DFT results

2H-AlN, Ti-C pair (TiAl–CN), charge +1, spin 1/2, about C3v symmetry, nucleus: Ti with 3 N at 1.92 Å and 1 C at 1.97 Å, part of the defect, 1.97 Å from the atom with the most spin; r²SCAN on HSE06 geometries (remark: transition-metal guests' couplings missed their lab check; the orbital term is left out, and may be large; in a test radical the isotropic part was over 25% off the all-electron value); dipolar hyperfine constant T for ⁴⁷Ti (A∥ = a_iso + 2T) -7.72 MHz
orthorhombic HfO2 (space group Pca2_1), Ti-F pair (TiHf–FO), charge +2, spin 1/2, on the O site with 3 Hf at a mean 2.10 Å, about C1 symmetry, nucleus: Ti with 6 O at 1.88 to 2.10 Å and 1 F at 2.47 Å, part of the defect, 2.1 Å from the atom with the most spin; hybrid DFT (HSE06) (remark: transition-metal guests' couplings missed their lab check; the electron may be partly the host's own; the orbital term is left out, and may be large); dipolar hyperfine constant T for ⁴⁷Ti (A∥ = a_iso + 2T) 0.24 MHz
4H-SiC, Ti-Cl pair (TiSi–ClC), 4H polytype, charge -1, spin 1, on the quasi-cubic site of C and the quasi-cubic site of Si, about Cs symmetry, nucleus: Ti with 4 C at 2.05 to 2.47 Å and 1 Cl at 2.37 Å, part of the defect and with the most spin; r²SCAN on HSE06 geometries (remark: transition-metal guests' couplings missed their lab check; the orbital term is left out, and may be large; in a test radical the isotropic part was over 25% off the all-electron value); dipolar hyperfine constant T for ⁴⁷Ti (A∥ = a_iso + 2T) -4.29 MHz
B1 MgO, Ti-B pair (TiMg–BMg), charge +1, spin 1, about C1 symmetry, nucleus: Ti with 6 O at 2.08 to 2.25 Å, part of the defect and with the most spin; hybrid DFT (HSE06) (remark: transition-metal guests' couplings missed their lab check; the orbital term is left out, and may be large); dipolar hyperfine constant T for ⁴⁷Ti (A∥ = a_iso + 2T) -7.51 MHz
tetragonal SrTiO3 (space group I4/mcm), substitutional Pd impurity at the Ti site (PdTi), charge -2, spin 1, about Ci symmetry, nucleus: Ti with 6 O at 1.80 to 2.02 Å, 3.9 Å from the atom with the most spin, mean of 4 alike; hybrid DFT (HSE06) (remark: hardly checked against measurements for such a metal; some of the distortion may be the host's own; the orbital term is left out, and may be large); dipolar hyperfine constant T for ⁴⁷Ti (A∥ = a_iso + 2T) -0.62 MHz
beta-Ga2O3, Ti-F pair (TiGa–FO), charge +1, spin 1/2, on the O site with 3 Ga at a mean 1.91 Å and the Ga site with 6 O at a mean 2.00 Å, about C1 symmetry, nucleus: Ti with 5 O at 1.95 to 2.14 Å and 1 F at 2.14 Å, part of the defect and with the most spin; r²SCAN on HSE06 geometries (remark: transition-metal guests' couplings missed their lab check; the orbital term is left out, and may be large; in a test radical the isotropic part was over 25% off the all-electron value); dipolar hyperfine constant T for ⁴⁷Ti (A∥ = a_iso + 2T) 16.5 MHz
rutile TiO2, substitutional W impurity at the Ti site (WTi), charge 0, spin 1, about Cs symmetry, nucleus: Ti with 6 O at 1.88 to 2.01 Å, 2.89 Å from the atom with the most spin; PBEsol on HSE06 geometries (remark: hardly checked against measurements for such a metal; the orbital term is left out, and may be large); dipolar hyperfine constant T for ⁴⁷Ti (A∥ = a_iso + 2T) -0.82 MHz